Computed values

[r²SCAN+rVV10] a shorted capacitor of polar (Pca21) Hf0.5Zr0.5O2 (111) between Ir(111) electrodes, 6 cation planes thick, ordered alloy, fcc Ir strained to fit the film, abrupt single-domain model, polarization counted from cubic fluorite, with 1 O removed for each outermost cation at its top interface, polarized toward the top interface, planes counted from the interface that the polarization points away from (remark: not checked against measurements): density of states at the Fermi level in cation plane 1 = 0.051 per eV per cation, density of states at the Fermi level in cation plane 2 = 0.0031 per eV per cation, density of states at the Fermi level in cation plane 3 = 0.00020 per eV per cation, density of states at the Fermi level in cation plane 4 = 0.00038 per eV per cation, density of states at the Fermi level in cation plane 5 = 0.0085 per eV per cation, density of states at the Fermi level in cation plane 6 = 0.16 per eV per cation